CdBeZn$_2$S$_4$ in I$\bar{4}$2m, tetragonal was studied in HSE06, where its energy at which optical absorption first reaches 10 per micrometre equals 4.596 eV, its spectral reflectance at 589 nm equals 16.42 %, its refractive index at 589 nm equals 2.362, its extinction coefficient at 589 nm equals 0.000, its refractive index at 193 nm equals 3.064 and its extinction coefficient at 193 nm equals 1.295.